Calculated properties

Q: What does rev-vdW-DF2 give for Tl2ZnO2 (P3m1)?
A: The atomic volume is 18 Å³ per atom.

Q: What does r2SCAN give for ZnGeTeO6 (P312)?
A: The atomic volume is 11 Å³ per atom.